DFT results

Formula & System & Method & Mean bond length from Cu to the ligand's thiol S [Å] & Mean bond length from Cu to water [Å] & Number of hydrogen bonds donated to the outer waters & Number of hydrogen bonds accepted from the outer waters \\
\hline
[Cu(C2H2O2S)(H2O)2]⁻ anion in water & T-shaped, singlet, ligand bound by 1 thiol S; ligand, in any protonation state: thioglycolate & B3LYP-D4/C-PCM with 12 explicit outer waters & 2.196 & 2.154 & 3 & 9 \\